Computed values

[r2SCAN] monoclinic Pd3SnO8 in Pm: mean atomic volume = 12.2 A^3/atom
[HSEsol] HgAs2 in Pna21: mean atomic volume = 26.4 A^3/atom
[r2SCAN] rhombohedral AlC2N in R3m, temperature: 300, grain: 20: lattice thermal conductivity along the c axis at 300 K (BTE, r2SCAN) = 108.15 W/(m K)
[r2SCAN+rVV10] KAlSb4 in Pnma: bulk modulus K = 26 GPa
[r2SCAN] monoclinic Pb2YRuO6 in C2/m: theoretical density = 8.37 g/cc, decomposition energy ΔEd (compound minus competing phases) = 42 meV atom⁻¹, atomization energy per atom = 5.18 eV atom⁻¹
[anisotropic Eliashberg theory in r2SCAN] orthorhombic Nb4ZnGa9 in Cmmm, spin-orbit: if heavy: anisotropic Eliashberg Tc (r2SCAN, with any spin-orbit correction) = 3.0 K
[r2SCAN+rVV10] KSnSb in P63mc, (0001) surface (remark: may be polar): surface energy per unit area = 0.68 J/m^2
[r2SCAN] triclinic LiPtO(AsO4) in P-1: modulus of rigidity (G) = 44 GPa, Young's modulus (Y) = 113 GPa
[AMSET without the carriers' screening of phonons (r2SCAN's bands fitted to HSE06's, with spin-orbit coupling)] tetragonal Ag2InAlTe4 in I-4, temperature: 600, bands: hse06, carriers: holes, doping: 19: AMSET-calculated hole mobility μh at 600 K = 31 cm²/Vs, hole mobility μh at 600 K along the second-highest-mobility axis (AMSET) = 29 cm²/Vs, Fröhlich scattering fraction for holes in the impurity-free crystal at 600 K = 92 %, intrinsic hole–polar-phonon scattering rate at 600 K = 85.7 per ps, AMSET carrier mobility at a p-type doping level of 10¹⁹ cm⁻³ and T = 600 K = 25 cm²/Vs, AMSET electrical conductivity at 600 K for a hole concentration of 10¹⁹ cm⁻³ = 39 S/cm
[HSE06+D3] TiGe2N4 in R-3m: E_f = -0.62 eV atom⁻¹
[r2SCAN+rVV10] orthorhombic CsIn2SbAs in Pmmn: modulus of rigidity (G) = 12 GPa
[r2SCAN+rVV10, from the Fermi surface] tetragonal In4As3Te in I-42m: average plasma frequency ωp = 3.53 eV
[isotropic Eliashberg theory in PBEsol] hexagonal Sc4ZrP5 in P63/mmc: superconducting transition temperature from isotropic Eliashberg theory = 1.2 K
[HSE06+D3] tetragonal BaGeSb2 in I-42d: E_f = -0.50 eV atom⁻¹
[r2SCAN] tetragonal Pb2ZrTiO6 in I4mm: theoretical density = 7.94 g/cc, decomposition energy ΔEd (compound minus competing phases) = 31 meV atom⁻¹, atomization energy per atom = 5.92 eV atom⁻¹
[r2SCANh] beta-SrCN2 (remark: without LO-TO splitting): maximum zone-center phonon frequency (no LO-TO splitting) = 2059 1/cm